Within r2SCAN molecular dynamics, the recoil ejection of Ti from the surface of clean TiN(100) after substituting O for N at 5.6 nm⁻² (outward kick perpendicular to the surface on the Ti atom (3 Ti-N plus 2 Ti-O surface bonds, 0.27 Å below the top atom), 0.71 nm² supercell at 0 K, one trajectory after 7.839 eV recoil) is found to have an E_kin,⊥ of the Ti atom at 109.36 fs of 0.82 eV, an E_kin,⊥ of the Ti atom at 137.43 fs of 0.62 eV and an E_kin,⊥ of the Ti atom at 171.11 fs of 0.50 eV.